Task: estimate the r²SCAN+D3(BJ) result for Sb₂ZrO₅ in Cmc2₁.
Answer: mean electron effective mass 0.70 electron masses